Computed values

adsorbate-free Cu(111), surface Cu atom (bonded to 9 Cu, and to N of the adsorbate; 0.1 Å above the adsorbate-free surface's top heavy atom; one of 2 alike) beside the adsorbed product of the step N2H4 → NHNH2* + H* (N2H4 dissociates at a bond to H), adsorption density 1.14 nm⁻² | r2SCAN on r2SCAN+rVV10 geometries (remark: the product may have lower forms) | ground-state QTAIM charge of Cu: 0.17 e | Bader atomic charge q(Cu) in the core-hole final state, hole charge counted: 0.67 e | range (max − min) of Cu 2p3/2 shifts over like atoms in the initial-state approximation: 0.12 eV